At the r²SCAN level, TaNb2HfN4 in Pmm2 shows a volume of 11 Å³ per atom. According to r²SCAN, Ta2MoO8 in Cmm2 has a hole mass (harmonic mean over directions) of 2.363 m_e.